[PBE0@PBE] Mg2Zn2SeTe3 (Pmm2), +5.4% shear strain between [001] and [010]: theoretical smallest direct gap = 2.724 eV
[PW91] ordered Ge0.25Si0.75 (Fmm2), +2% biaxial strain in the (100) plane, other dimensions held (remark: doubtful: the gap is so narrow that the bands may be crossed or inverted): theoretical bandgap = 0.07 eV